Computed values

crystal	space group	system	theory	remark	specific surface energy [J m-2]
monoclinic Sr2SiO4	-	(110) slab	r2SCAN	-	0.97
AlCdAgTe3	No. 20	(310) slab	r2SCAN	-	0.31
RuIr2	P-3m1	(0001) surface	r2SCAN	-	2.23
WTiN2	No. 123	(210) slab	r2SCAN	perhaps lowered by a distortion	1.23
Al2MgTe4	No. 82	(100) slab	r2SCAN+rVV10	-	0.57
Tl4Rb2O7	No. 162	(10-10) slab	r2SCAN+rVV10	-	0.73
As4S10	No. 161	(10-11) slab	r2SCAN	-	0.03
HoSe2	No. 129	(112) slab	r2SCAN+rVV10	perhaps lowered by a distortion	0.74
Ga3Sc5	No. 12	(021) slab	r2SCAN	-	1.45
kesterite ZnAg2SiSe4	-	(110) slab	r2SCAN	-	0.46
LaBaSi2	No. 63	(010) slab	r2SCAN	-	0.49
Li2CuSn2	I41/amd	(001) surface	r2SCAN+rVV10	-	0.94
Ba8Bi4O3	C2	(10-1) surface	r2SCAN+rVV10	-	0.44
Mg8Ca	No. 139	(211) slab	r2SCAN	-	0.72
Ti4GeN3	P63/mmc	(10-12) surface	r2SCAN	-	1.91
CoNi2Se4	No. 8	(20-1) slab	r2SCAN+rVV10	-	0.55
In2Ti2N	No. 166	(0001) slab	r2SCAN	-	0.80
BiHoO3	No. 161	(11-23) slab	r2SCAN	perhaps lowered by a distortion	0.97
Zr3NbCo8	R3m	(10-11) surface	r2SCAN	-	2.36
Au2Ag3	No. 2	(201) slab	r2SCAN	-	0.92
VCdO3Cl	No. 62	(100) slab	r2SCAN	-	0.27
NdLaLiSbO6	No. 2	(101) slab	r2SCAN	-	1.12
CoSb2O4	P42/mbc	(110) surface	r2SCAN	-	0.31
15R-ZnS	-	(11-23) slab	r2SCAN+rVV10	-	0.82